A Zn atom (bonded to 4 O; 3.24 Å from the defect) at an O vacancy holding one H (charge +1; as H on metal; the missing O was bonded to 2 In and 2 Zn; nearest metals In at 2.2 Å, Zn at 2.3 Å, Zn at 3.2 Å, In at 3.3 Å and Ga at 3.5 Å) in amorphous InGaZnO4 of low density (5.24 g/cm³) was studied in DFT (r2SCAN) (remark: not checked against measurements; a learned potential made the glass; includes a lasting rearrangement of the glass; without the cell's charged background, about 0.2 eV higher per unit of positive charge; with the core hole its sign may differ), where its Zn 1s binding energy shift in the initial-state approximation, relative to the Zn mean in the pristine film equals 0.22 eV and its change in the atom's initial-state Zn 1s binding energy on introducing the defect equals 0.57 eV.